Computed values

At the rVV10 level, a free-standing 2D crystal of Mo5S7SeTe2 in Cm, No. 8 (1 layer thick) (remark: doubtful) shows an electron affinity of 4.25 eV.

According to r²SCAN, the v_Nb^{0} defect in Sr3HfNb2O9 in P4/mmm, No. 123 (30-atom simulation cell) has a density of states within about 0.4 eV of the Fermi level of 0.424 states/eV per atom.

According to optB86b-vdW+U, the Li_Si defect in CuSiO3 in Pmma, No. 51 (25% Li substitution) (remark: not the ground state) has a net spin moment of the cell of 3.03 μB and a largest spin moment on one atom of 0.606 μB.

At the PBEsol level, a (110) film of ZrO2 (about 7 Å thick, with W for the outermost Zr) shows a mean distance to the nearest neighbour of 1.943 Å, a height between the outermost atoms of 4.995 Å and a distance from a replaced site to the nearest atom of the rest of the film of 1.863 Å.

At the r2SCAN+rVV10 level, a free-standing 2D crystal of Ca2CdI6 in P-31m, No. 162 (1 layer thick) shows a hole mass (harmonic mean over directions) of 0.867 m_e.

At the HSE06 level, CaCuBN in P4/nmm, No. 129 shows a density of states within about 0.4 eV of the Fermi level of 0.224 states/eV per atom.

At the HSE06 level, the Al_Si defect (next to 4 Mo, 1 Si and 4 Ti) in Ti2Mo3Si4 in P21/c, No. 14 (1/16 substitution) shows a substitution energy of 0.65 eV.

At the SG4 level, a neutral Ge vacancy (site 1 of 6) in SnGe in P3m1 (36-atom cell, Ge-rich) (remark: doubtful: it includes the strain energy of another functional's geometry) shows a formation energy of 1.33 eV.

At the r²SCAN level, AgZnPO4 in I-4, No. 82 shows an electron effective mass of 0.44 m_e.

At the r2SCAN+rVV10 level, a neutral F interstitial in KNa2P in Pmmn (32-atom cell, from the pure elements) (remark: doubtful: it includes the strain energy of another functional's geometry) shows a formation energy of -4.48 eV.

At the PET-OMat-S+D3(BJ) (machine-learned potential) level, the Mn_Ag defect in MgAg2SnSe4 in I-42m, No. 121 (1/10 substitution) shows a substitution energy of -0.50 eV.

At the PBEsol level, Ir2Sn3 in C2/c, No. 15 shows a volume of 21.3 Å³/atom.

At the r²SCAN level, the Pd_V defect in InVO4-III (1/6 substitution) shows a calculated gap between filled and empty levels of 0.700 eV.

According to r2SCAN+SOC, Y5TeSe5 in C2/m, No. 12 (remark: doubtful: it includes the strain energy of another functional's geometry) has a formation energy of -2.02 eV/atom.

According to r2SCAN+rVV10, Ta5Ni8(10-11) in R-3m, No. 166 (8.1 Å thick layer) has a density of states within about 0.2 eV of the Fermi level of 0.998 states/eV per atom.

According to r2SCAN+rVV10, CrAs2(110) in Cmc21, No. 36 (8.8 Å thick layer) has a surface energy of 0.87 J/m2.